SrZrSe₃ (010) in Pnma, orthorhombic, slab thickness = 5.9 Å | HSE06 | surface energy per unit area: 0.7 J/m²
La₃PAs₂ (001) in Immm, orthorhombic, slab thickness = 6.4 Å | PBEsol | surface energy per unit area: 1.3 J/m²
Y₂Sc₃GaN₆ (100) in C2/m, monoclinic, slab thickness = 20.6 Å | HISS (remark: doubtful: it includes the strain energy of another functional's geometry) | surface energy per unit area: 0.9 J/m²
Ca₂LaN₂ (112̄0) in R3̄m, rhombohedral, slab thickness = 7.4 Å | r2SCAN | surface energy per unit area: 0.8 J/m²